Ir$_2$Co$_2$PdAl$_5$ (C2/m)
functional: DFT (PBEsol)
mean distance from the Pd site to its 14 nearest neighbours: 2.736 Å